When C–O bond scission in CO* to give C* + O* on the Mo(110) surface precovered with 7.1 CO/nm² (1.12 nm² of surface per periodic cell) is calculated with harmonic transition-state theory on RPBE//rev-vdW-DF2 (remark: the layer rearranges into a higher form than its reference, and a lower one may exist; the barrier may be too high, as the path starts above the reactants' lowest state), the log10 of the reverse rate constant in s⁻¹ at 300 °C, per site at unit coverages is -8.6.